Computed values

Q: What does GGA-PBEsol give for orthorhombic SnZnMgO4 (Imma, orthorhombic) (+0.8% (001) biaxial strain)?
A: The distance from zinc to the furthest atom in its first coordination sphere is 2.107 Å and the relative change in the (001) interplanar spacing is -1.124 %.